Calculated properties

crystal, symmetry, system, method, "near-Fermi-level density of states (DOS, window half-width ≈ 0.4 eV) [states/eV per atom]"
Mg14SiSb, P-6m2, "neutral N interstitial, 32-atom cell", r2SCAN+rVV10, 0.337